Computed values

- C1 Ga1 Ge1 N1 [P3m1, No. 156]: r2SCAN meta-GGA mean atomic volume 11.7 A^3/atom
- gadolinium copper oxide (GdCuO2) [P6_3/mmc, No. 194], temperature: 300: Boltzmann equation in the hybrid HSE06 (remark: without scattering by spins) mean phonon thermal conductivity at room temperature from Boltzmann transport with the HSE06 hybrid functional 19.99 W/mK, smallest eigenvalue of the HSE06 κl tensor at room temperature 17.9 W/mK
- potassium copper magnesium fluoride (K3Cu2MgF9) [Cmcm, No. 63]: r2SCAN meta-GGA mean atomic volume 12.9 A^3/atom
- NdScTe6 [Pmmn]: r2SCAN+rVV10 bulk elastic modulus 45 GPa
- Pt2TiO6 [P42/mnm], temperature: 300: Boltzmann equation in r2SCAN+U directionally averaged κL at room temperature (BTE, r2SCAN+U) 29.86 W/mK, κ_lat along the lowest-conductivity axis (T = 300 K, BTE, r²SCAN+U) 26.69 W/mK, lattice thermal conductivity anisotropy κ_max/κ_min at room temperature (r2SCAN+U, BTE) 1.36, mean phonon Γ/ω at room temperature (r2SCAN+U BTE) 0.78 %, off-diagonal share of the phonon thermal conductivity at room temperature in an r2SCAN+U BTE calculation 1.17 %
- ordered Rb0.5K0.5Au2 [F-43m, No. 216]: r2SCAN meta-GGA E_f -0.28 eV per atom
- ZnIn intermetallic [P6_3/mmc, No. 194], (10-10) slab: r2SCAN+rVV10 surface energy γ 0.87 J/m^2
- Cl2 Nb1 O2 Tl1 [Amm2, No. 38]: a fit to the RPA's screening (on r2SCAN's bands) screening parameter 1.25 Å⁻¹
- sodium bismuth selenide (Na3BiSe3) [I-43m, No. 217]: DD-r2SCANH with spin-orbit coupling Eg^dir − Eg (DD-r2SCANH) 0.00 eV
- lanthanum magnesium zirconium sulfide (La2MgZrS6) [P2_1/c, No. 14]: HSE06 hybrid DFT theoretical lowest direct bandgap 2.74 eV
- MgHg2 intermetallic [I4/mmm, No. 139]: r2SCAN meta-GGA crystal density 10.84 g/cm3, crystal binding energy relative to isolated atoms 1.01 eV per atom, DOS at EF 0.253 per eV per atom
- Sc2Hf5O13 [R3]: r2SCAN meta-GGA mean atomic volume 11.3 A^3/atom